| crystal | case | theory | remark | adsorption energy, negative when adsorption is favourable [eV] |
|---|---|---|---|---|
| SiMe4 adsorbed on α-cristobalite SiO2(101) with 4.9 single silanols per nm² | coverage 0.61 per nm², intact | r²SCAN+rVV10 | this method missed its lab check | -0.43 |